## a-SiO2 surface at a coverage of 4.1 OH/nm², band of the antisymmetric deformation of CH3 bonded to Si (4 modes per cell) at the reacting site after the step O-H* + SiMe3(NC4H8) → O-SiMe2(NC4H8)* + CH4, 1.5 nm² cell
rev-vdW-DF2 results
remark: such values missed their lab check in r2SCAN+rVV10; one small patch, and a learned potential made the glass; the product may have lower forms
harmonic wavenumber (intensity-weighted mean): 1404 cm-1